Simulation summary

optB86b-vdW gives SrZn₂O₃ in Immm a CBM effective mass of 0.28 m₀.
HISS predicts that Ni2TaPO7 in Cm (remark: not the ground state; doubtful) has a CBM effective mass of 2.36 m₀.